orthorhombic Pd$_{4}$Au (space group Immm) | HSE06 | mean atomic volume: 15 Å³/atom
rhombohedral ordered Hg$_{0.25}$Zn$_{0.75}$S$_{0.25}$Te$_{0.75}$ (space group R3m), using the HgCd$_{3}$STe$_{3}$ cell parameters | PET-OMAD-S+D3(BJ) (machine-learned potential) | lowest Γ-point phonon frequency excluding acoustic modes (imaginary reported as negative): 24.70 1/cm
orthorhombic Nb$_{5}$Mo (space group Cmmm) | r2SCAN-L | mean atomic volume: 18 Å³/atom
monoclinic InSbSe$_{2}$Te (space group Cm) | r²SCAN | theoretical energy band gap: 0.2 eV
FeCu4S4 (space group I-42m), +3% uniaxial strain along [001] | MACE-MPA-0 (machine-learned potential) | mean atomic volume: 17 Å³/atom
orthorhombic CaAlGaTe$_{4}$ (space group Ama2) | r²SCAN | hole conductivity effective mass (directional harmonic mean): 0.475 mₑ | highest phonon frequency at q = 0 for the cell used in the calculation: 333.5 1/cm | E$_{mix}$ (ref. CaAl$_{2}$Te$_{4}$ and CaGa$_{2}$Te$_{4}$, both Cccm): 1.444 meV per atom
cubic Si (elemental silicon) (space group Ia$\bar{3}$), uniaxially strained by +3% along [001], zero transverse strain | modified Tersoff (force field) (remark: without LO-TO splitting) | highest Γ-point phonon frequency: 508 1/cm [expt.: unstrained Si (Fd-3m): highest zone-centre phonon 520 cm⁻¹ (Raman scattering)]
cubic ZrGe (zirconium monogermanide) (space group Fm$\bar{3}$m) | r2SCAN-L | density of states within about 0.2 eV of the Fermi energy: 0.232 states/eV per atom | avg. Fermi velocity v$_{F}$: 4.813 10⁵ m/s
trigonal BGa$_{2}$As$_{2}$Sb (space group P3m1) | PBEsol | second-order elastic constant C$_{13}$: 33.48 GPa | second-order elastic constant C$_{33}$: 175.2 GPa | second-order elastic constant C$_{44}$: 44.72 GPa | Poisson's ratio (Voigt–Reuss–Hill average): 0.226 | empirical Vickers hardness estimate: 7.888 GPa | isotropic aggregate V$_{P}$: 5.156 km/s
Pb3Zn3Te5Se (space group Cm) | rVV10 (remark: without LO-TO splitting) | highest Γ-point phonon frequency: 219 1/cm
sanmartinite (zinc tungsten oxide) | G0W0+BSE | binding energy E$_{b}$ of the lowest-energy direct exciton: 0.395 eV | optical gap (lowest bright exciton): 4.574 eV | BSE refractive index at 589 nm: 2.286 [expt.: refractive index 2.19 (single crystal, at 633 nm)]
monoclinic MnCo$_{4}$Pd (space group P2/m) | r²SCAN | magnetic moment per atom: 1.9 μB per atom
Ag2CdSiS4 (space group I-42m) | PET-OMat-S (machine-learned potential) | isotropic shear modulus μ (Hill approximation): 17.56 GPa | Hill-averaged Young's modulus: 47.77 GPa | second-order elastic constant C$_{11}$: 72.02 GPa | second-order elastic constant C$_{12}$: 49.08 GPa | second-order elastic constant C$_{13}$: 49.11 GPa | second-order elastic constant C$_{33}$: 74.71 GPa
RbCdAsBr3Cl3 (space group P1), on the lattice of RbCdSbBr3Cl3 | PBEsol | lowest Γ-point phonon frequency excluding acoustic modes (imaginary reported as negative): 28.93 1/cm
trigonal Rh$_{2}$In$_{3}$ (space group P$\bar{3}$m1), -1.6% axial strain in the [0001] direction | PET-OMat-S (machine-learned potential) | mean atomic volume: 20 Å³/atom
trigonal CaGeSeO$_{6}$ (space group P312) | HSE06 (remark: doubtful) | hole conductivity effective mass (directional harmonic mean): 5.155 mₑ